Cu2Cr3SbS8 (space group R-3m), Ag substituting for Cu, 1 in 4 | DFT (PBEsol) | density of states within about 0.4 eV of the Fermi level: 0.379 states/eV per atom | spin polarisation near the Fermi level: 53.81 % | net spin moment of the cell: 15.64 μB | largest spin moment on one atom: 2.551 μB
Bi3Sb2Se (space group C2/m) | hybrid DFT (HSE06) | density of states within about 0.4 eV of the Fermi level: 0.425 states/eV per atom